Simulation summary

Within SevenNet-0 (machine-learned potential), monoclinic RhBi2 (P21/c) (+3% biaxial strain in the (001) plane, other dimensions held) is found to have an energy relative to the unstrained cell of 26.36 meV/atom and a mean in-plane stress, positive in tension of 5.128 GPa.
Within Tersoff (force field), monoclinic ordered Si0.5Ge0.5 (C2/m) (-1.5% biaxial strain in the (100) plane) is found to have an energy relative to the unstrained cell of 5.861 meV/atom and a mean in-plane stress, positive in tension of -3.006 GPa.
orthorhombic MoCoCu2 (Amm2) (+3% uniaxial strain along [100]) was studied in SevenNet-0 (machine-learned potential), where its energy relative to the unstrained cell equals 6.457 meV/atom and its uniaxial stress, positive in tension equals 5.346 GPa.
tetragonal Ba2ScTaO6 (P4/mmm) (+1% uniaxial strain along [100]) was studied in SevenNet-l3i5 (machine-learned potential), where its energy relative to the unstrained cell equals 1.086 meV/atom and its uniaxial stress, positive in tension equals 2.372 GPa.
Within rigid-ion Morse (force field), orthorhombic ordered Zr0.5Ti0.5O2 (Pmma) (+0.75% uniaxial strain along [010]) is found to have an energy relative to the unstrained cell of 0.832 meV/atom and a uniaxial stress, positive in tension of 2.720 GPa.
Within PET-OMat-S (machine-learned potential), a nanosheet of BiSbI6 (+2% uniaxial strain along a shortest lattice vector, other dimensions held) is found to have an energy relative to the unstrained cell of 0.870 meV/atom and a uniaxial stress, positive in tension of 0.208 N/m.
Within MACE-MPA-0 (machine-learned potential), Fe2Co2N (P4/mmm) (+1.6% biaxial strain in the (001) plane, other dimensions held) is found to have an energy relative to the unstrained cell of 7.167 meV/atom and a mean in-plane stress, positive in tension of 6.647 GPa.
Within GFN1-xTB (tight binding), rhombohedral Co3PtSi4 (R3) (+2.25% shear strain between [11-20] and [0001]) is found to have an energy relative to the unstrained cell of 1.188 meV/atom and a shear stress of 1.318 GPa.
Within GFN1-xTB (tight binding), trigonal ordered Sn0.25Ge0.625Si0.125 (P3m1) (+0.75% uniaxial strain along [0001]) is found to have an energy relative to the unstrained cell of 0.485 meV/atom and a uniaxial stress, positive in tension of 0.761 GPa.
BaSrRu2O6 (Amm2) (+1.2% biaxial strain in the (001) plane) was studied in MACE-MPA-0 (machine-learned potential), where its energy relative to the unstrained cell equals 2.982 meV/atom and its mean in-plane stress, positive in tension equals 3.016 GPa.
Within CHGNet 0.3.0 (machine-learned potential), FeNbO4 (Cmmm) (-1% biaxial strain in the (001) plane) (remark: not the ground state) is found to have an energy relative to the unstrained cell of 1.986 meV/atom and a mean in-plane stress, positive in tension of -2.792 GPa.
orthorhombic BaCaTi2O6 (Imm2) (-2% biaxial strain in the (001) plane) was studied in MACE-MPA-0+D3(BJ) (machine-learned potential), where its energy relative to the unstrained cell equals 11.40 meV/atom and its mean in-plane stress, positive in tension equals -7.688 GPa.
orthorhombic Ru2CoCu (Pmmm) (-1.5% biaxial strain in the (001) plane) was studied in MACE-MPA-0 (machine-learned potential), where its energy relative to the unstrained cell equals 6.462 meV/atom and its mean in-plane stress, positive in tension equals -5.518 GPa.
Within PBEsol, hexagonal ZnS (zinc sulphide) (P63mc) (-2% biaxial strain in the (0001) plane) is found to have an energy relative to the unstrained cell of 8.279 meV/atom and a mean in-plane stress, positive in tension of -3.313 GPa.
trigonal ordered Sn0.75Si0.25 (P3m1) (-3% biaxial strain in the (0001) plane) was studied in SCAN, where its energy relative to the unstrained cell equals 21.13 meV/atom and its mean in-plane stress, positive in tension equals -3.202 GPa.
orthorhombic ordered GaP0.75As0.25 (Amm2) (+0.75% uniaxial strain along [100]) was studied in LDA, where its energy relative to the unstrained cell equals 0.434 meV/atom and its uniaxial stress, positive in tension equals 1.009 GPa.
Within r²SCAN, HfTi3O8 (Immm) (+2.4% biaxial strain in the (001) plane) (remark: doubtful) is found to have an energy relative to the unstrained cell of 22.86 meV/atom.
Within PBEsol, monoclinic Ga4SbP3As2 (Cm) (-2% biaxial strain in the (001) plane) is found to have an energy relative to the unstrained cell of 5.139 meV/atom and a mean in-plane stress, positive in tension of -1.789 GPa.
Within PBE, monoclinic Y2TaNbO8 (C2) (+1.5% biaxial strain in the (010) plane) is found to have an energy relative to the unstrained cell of 5.327 meV/atom and a mean in-plane stress, positive in tension of 4.607 GPa.
Within MACE-MPA-0 (machine-learned potential), monoclinic MgCoO2 (Cm) (+0.5% biaxial strain in the (100) plane) is found to have an energy relative to the unstrained cell of 0.360 meV/atom and a mean in-plane stress, positive in tension of 0.939 GPa.
orthorhombic SiO2 (silica) (Ima2) (+1% biaxial strain in the (001) plane) was studied in PET-OMat-S (machine-learned potential), where its energy relative to the unstrained cell equals 1.419 meV/atom and its mean in-plane stress, positive in tension equals 1.235 GPa.
tetragonal strontium stannate (I4/mcm) (+3% biaxial strain in the (100) plane) was studied in r²SCAN (remark: doubtful: two programs disagree under PBEsol), where its energy relative to the unstrained cell equals 21.13 meV/atom.
Within PBE, tetragonal Mo3P (trimolybdenum phosphide) (I-42m) (-2.25% uniaxial strain along [001], other dimensions held) (remark: doubtful: it includes the strain energy of another functional's geometry) is found to have an energy relative to the unstrained cell of 31.43 meV/atom.
Within non-SCC DFTB (tight binding), 4H-silicon carbide (+2.4% uniaxial strain along [1-100]) is found to have an energy relative to the unstrained cell of 7.679 meV/atom and a uniaxial stress, positive in tension of 9.162 GPa.
Within vdW-DF2, trigonal In7AlP3Sb5 (P3m1) (+1.6% biaxial strain in the (0001) plane) is found to have an energy relative to the unstrained cell of 3.996 meV/atom and a mean in-plane stress, positive in tension of 1.077 GPa.
Within PBE, cubic Si3C5 (P-43m) (-2.25% biaxial strain in the (001) plane, other dimensions held) is found to have an energy relative to the unstrained cell of 18.14 meV/atom and a mean in-plane stress, positive in tension of -14.45 GPa.
Within LDA, cubic ZnTe (zinc telluride) (F-43m) (-3% biaxial strain in the (110) plane) is found to have an energy relative to the unstrained cell of 16.68 meV/atom and a mean in-plane stress, positive in tension of -3.279 GPa.
trigonal HfMoN2 (P3m1) (-1.6% biaxial strain in the (0001) plane) was studied in MACE-MPA-0 (machine-learned potential), where its energy relative to the unstrained cell equals 7.558 meV/atom and its mean in-plane stress, positive in tension equals -7.205 GPa.
Within rigid-ion Morse (force field), tetragonal Zr2TiSiO8 (I-4m2) (+2% biaxial strain in the (001) plane) is found to have an energy relative to the unstrained cell of 13.94 meV/atom and a mean in-plane stress, positive in tension of 9.238 GPa.
Within MACE-MPA-0 (machine-learned potential), RhCo2 (P-6m2) (+1% uniaxial strain along [0001]) is found to have an energy relative to the unstrained cell of 1.303 meV/atom and a uniaxial stress, positive in tension of 3.370 GPa.
Within PET-OMAD-S (machine-learned potential), monoclinic ordered Sn0.25Ge0.75S (Pm) (-0.5% uniaxial strain along [100]) is found to have an energy relative to the unstrained cell of 0.058 meV/atom and a uniaxial stress, positive in tension of -0.172 GPa.
Within MACE-MPA-0 (machine-learned potential), cubic Fe4Co3Pd (Im-3m) (+2.4% shear strain between [001] and [110]) is found to have an energy relative to the unstrained cell of 3.071 meV/atom and a shear stress of 3.333 GPa.